{"compound": "clean Ge(001)-2×1", "system": "reaction NH3(g) → NH2* + H* (dissociative adsorption; NH2 goes to the Ge atom and H to the Sn atom) at the two atoms of one dimer (bare Ge and bare Sn), 2.56 nm² cell", "method": "r²SCAN+rVV10", "TS distance between the N and Ge atoms that become bonded [angstrom]": 1.95, "TS distance between the H and Sn atoms that become bonded [angstrom]": 1.89, "TS bond length of the N–H bond that is cleaved [angstrom]": 1.67, "lower-bound estimate of the transition structure's imaginary frequency [cm^-1]": 1078}